Calculated properties

* Pm-3m ThTe(100) on I-4 ZnGa2Se4(100): r²SCAN+rVV10 smallest cross-interface atomic separation 2.93 Å, interface dipole Δ -1.14 eV
* crystalline Hf3AlC4 on amorphous HfSiO4 with 2 O/nm² between them: r2SCAN meta-GGA (remark: a learned potential made the glass; this method failed its lab check) effective work function 3.876 eV
* Pt (111)/ZnWO4 (010) interface: r²SCAN+rVV10 (remark: this method failed a lab check: work of separation) work of interfacial separation 0.84 J/m^2
* PtSi(110)/Si(111) interface with interstitial Cl, at a coverage of 1.3 × 10¹⁴ atoms cm⁻²: HSE06 hybrid DFT (remark: another sort of site lies lower; a lone dopant may differ; an idealized interface; the same calculation in r2SCAN failed its lab check) Schottky barrier height for electrons, φ_Bn 0.56 eV, φ_B,p 0.59 eV
* ZnTe (001)/Ni2Si interface: r²SCAN with HSE06 band edges (remark: this method failed a lab check: a barrier's change between two contacts on one III–V crystal; this method failed a lab check: a barrier's change between two nitrides or other such compounds on Si or Ge) electron barrier height 1.36 eV, hole barrier height 0.60 eV
* WTe2/MoxW1−xTe2 (x = 0.75) vdW heterojunction: r²SCAN+rVV10 with HSE06 band edges (remark: this method failed a lab check: barrier for holes) valence band discontinuity ΔE_v (positive if higher in Mo0.75W0.25Te2) -0.255 eV
* MoSSe/antimonene vdW heterojunction: HSE06 with r²SCAN's spin-orbit shift computed band gap of antimonene 1.466 eV, computed band gap of MoSSe 1.938 eV
* LuNi electrode on a-HfO2: r2SCAN meta-GGA (remark: a learned potential made the glass) work function Φ of the detached electrode 3.129 eV, work of separation with slabs frozen at the interface geometry 3.548 J/m^2
* Au (100)/1L-ZrSe2: r²SCAN+rVV10 unrelaxed interfacial cleavage energy 0.722 J/m^2, out-of-plane spacing between the 2D layer and the electrode 2.627 Å, work function Φ of the contact 5.178 eV, ΔE_vac on adding the sheet -0.059 eV
* InAs–a-Mg0.8P0.2O1.3 interface: r2SCAN meta-GGA (remark: a learned potential made the glass; this method failed its lab check) dielectric layer mass density 2.751 g cm⁻³, ion-clamped dielectric constant of the insulator 2.558
* MoS2 on GaSe: r²SCAN+rVV10 with HSE06 band edges conduction band discontinuity ΔE_c (positive if higher in MoS2) -0.788 eV
* Rh2Sn on GaAs(110): r2SCAN meta-GGA interface energy 0.58 J/m^2